the Mo3Ag (010) surface (#65) (4.3 Å thick film) was studied in r²SCAN+rVV10, where its E_vac − EF equals 4.50 eV.

Within DFT (r2SCAN), the BaCu2Sb2 (100) surface (#129) (4.6 Å thick film) is found to have an E_vac − EF of 3.62 eV.

Within HISS, the CaMg2Cu4 (100) surface (#140) (7.7 Å thick film) is found to have an E_vac − EF of 3.85 eV.

Within hybrid DFT (HSE06), the (311) surface of L12 TiIr3 (Pm-3m) (4.6 Å film) is found to have an E_vac − EF of 4.52 eV.